Calculated properties

Compound & Case & Theory & Shortest adsorbate–surface Mo–S distance [Å] & d$_{min}$(H···O) for S-H···O hydrogen bonds donated by the surface [Å] & Largest Δr(Mo–Cl) upon adsorption [Å] & Largest Δr(Mo–O) upon adsorption [Å] \\
\hline
MoO$_2$Cl$_2$ adsorbed on zinc-blende ZnS(110), with one H$_2$S for each top Zn, a third of them split into SH and H & adsorbed as the whole molecule, 0.82 per square nanometre & r2SCAN+rVV10 & 2.66 & 1.87 & 0.093 & 0.034 \\